Calculated properties

[BKS (force field)] rutile-type SiO2 (remark: doubtful): energy relative to the Ama2 structure = -133.9 meV/atom